- diamond-cubic Ge (Fd-3m), Ru at a substitutional site, charge q = 0, n_def = 1×10²⁰ cm⁻³: HSE06 (partly with r²SCAN force constants) + T-matrix and Boltzmann transport (remark: the same calculation in r2SCAN missed its lab check; from a small supercell, whose images affect the defect strongly) κ_lat at 300 K with boundary scattering (L = 20 nm) 7.43 W m⁻¹ K⁻¹, κ_lat at 300 K with boundary scattering (L = 100 nm) 15.2 W m⁻¹ K⁻¹, κ_lat at 300 K with boundary scattering (L = 1000 nm) 28.0 W m⁻¹ K⁻¹
- β-Si3N4(0001) with 6.0 NH2 and 6.0 NH per nm², C atom (in C6H23HfN6Ti; bonded to 3 H and N; one of 6 alike) of the adsorbed product of the step Hf-N-H* + Ti(NMe2)4 → Hf-N-Ti(NMe2)3* + HNMe2 (earlier: HfCl4 binds at N-H and loses Cl as HCl, then NH3 replaces the grafted group's Cl with NH2, releasing HCl (three times)), coverage 0.67 per nm²: r²SCAN+rVV10 (remark: the product may have lower forms) smallest bonded C–H distance 1.09 Å, max. C-H bond distance 1.11 Å, C-N bond distance 1.45 Å, vertical offset Δz from the highest non-H atom of the pre-adsorption surface 3.3 Å
- Cl atom elimination from ZrH2Cl upon gas-phase electron capture to leave the ZrH2⁻ anion: CCSD(T)//ωB97X-D3(BJ) (remark: not checked against measurements; a structure keeps a stray imaginary mode) thermochemical reaction threshold ΔE(0 K) 4.54 eV
- glassy Si2N2O, one H2O molecule, single-cell bottleneck, center-to-nearest-atom distance 1.94 Å in the pristine glass, closest approach 1.62 Å between H and O, evaluated at the transition state: r²SCAN+rVV10 (remark: a learned potential made the glass; for the intact gas, which may also react with the glass; the gas reacts beyond the saddle) harmonic wavenumber ν̃ of the 7th highest guest mode in a rigid glass matrix 500 1/cm, harmonic wavenumber ν̃ of the 8th highest guest mode in a rigid glass matrix 460 1/cm
- LaAlO3 with the perovskite structure, film with 0% equibiaxial strain in the (110) plane, C2/c symmetry, axes a_pc ≤ b_pc, monodomain, cell fully clamped, 0 K: DFT (PBEsol) (remark: not checked against measurements; its symmetry isn't settled) mean static relative permittivity 26.9, static out-of-plane permittivity 28.5, total (electronic + ionic) dielectric constant along a 26.9, static dielectric constant along b 26.9, c-axis static dielectric constant 26.9
- Mo(110) (clean) vs. a-SiO2 (4.1 OH nm⁻²), initial uptake of tricarbonyl(cycloheptatriene)molybdenum after the inhibitor butylphosphonic acid (100 Pa; a layer with a one-molecule gap in each cell wherever it stays), under 10 Pa of precursor: transition-state theory on optB88-vdW//r²SCAN+rVV10 (no better than guessing on published processes) (remark: r2SCAN+rVV10 missed its lab check on sticking probabilities; first steps on ideal surfaces, not a film's selectivity; one patch of a glass that a learned potential made; the slab has a lower form; this approach missed its lab check on selectivity; uptake on Mo(110) may be too low; uptake on SiO2 may be too high) log10 of the relative uptake rate on Mo(110) versus SiO2 at 150 °C -47.2, log10 of the relative uptake rate on Mo(110) versus SiO2 at 250 °C -38.9
- fluorine-terminated m-HfO2(-111) with a F surface density of 18.3 nm⁻², ligand transfer F* + SiHCl(CH3)2 → Cl* + SiHF(CH3)2, which hands Cl to a top Hf atom (originally bonded to 5 F and 3 O), 1.31 nm² slab cell: rev-vdW-DF2//r²SCAN+rVV10 (remark: r2SCAN+rVV10 missed its lab check on barriers; a lower path may exist; the starting site has a lower form; the surface is metastable, as it has a lower form) ΔE‡ relative to the adsorbed state 1.60 eV, E_TS relative to the separated reactants 1.07 eV, reverse barrier from the adsorbed products 0.40 eV
- bare Ru(0001), C atom (in C12H13Ru; bonded to H, 2 C and Ru; C-C 1.44 to 1.52 Å, C-Ru 2.19 Å) of reacted (benzene)(1,3-cyclohexadiene)ruthenium (split into C12H13Ru (on Ru) and H (on Ru)), coverage 0.99 per nm²: RPBE ΔSCF on r²SCAN+rVV10 geometries (remark: its lab check passed, but had no case like this; other products may be lower) C 1s core-electron binding energy (CEBE) from E_F on a scale anchored to one measured line 283.82 eV
- alpha-Al2O3 (R-3c), Cd on the Al site, total magnetic moment 1 μB for q = 0 and 0 μB for q = -1: HISS (remark: such values missed their lab check) photon energy of vertical emission on electron capture at charge 0, if radiative 6.49 eV, vertical excitation energy from the defect level to the CBM, initial charge state -1 8.86 eV, vertical emission energy for radiative hole capture at charge state -1 0.59 eV, vertical absorption energy for exciting a valence band electron to the defect at charge 0 2.96 eV
- amorphous In-Ga-Zn-O (In:Ga:Zn = 2:1:2), O atom (bonded to 3 In and 1 Ga; 2.88 Å from the defect) at an O vacancy holding one H (charge +1; as H on metal; the missing O was bonded to 2 In, 1 Ga and 1 Zn; nearest metals Zn at 1.9 Å, In at 2.2 Å, Ga at 2.4 Å, In at 2.6 Å and Zn at 3.1 Å): DFT (r2SCAN) (remark: not checked against measurements; a learned potential made the glass; without the cell's charged background, about 0.2 eV higher per unit of positive charge; with the core hole its sign may differ) O 1s XPS binding energy shift (initial-state approximation) referenced to the mean of all O sites in the defect-free film 0.37 eV, initial-state O 1s core-level binding energy shift relative to the same atom in the defect-free structure 0.24 eV
- orthorhombic ordered Hf0.5Zr0.5O2 (Cmmm), Gd on the Zr site, Δμ_i = 0 for all elements, relative to the elemental phases: rev-vdW-DF2 with HSE06 band edges (remark: the guest's 4f shell is frozen; not checked against measurements) formation energy (E_F = E_g/2) 1.19 eV, defect charge state q (E_F at midgap) -1 e
- pristine m-ZrO2(-111), ordered monolayer of the phosphonic acid C8H19O3P (R-PO(OH)2 → RPO3H* + H*, R = octyl, H* on a surface anion): rev-vdW-DF2 (remark: this kind of calculation missed its lab check; at one density or more, a proton has passed between the heads, so the equation gives their average form; at one density or more, protons moved, so the layer isn't quite the equation's product) surface density that minimises the energy per molecule, of the two values 2.25 and 4.51 2.25 molecules/nm²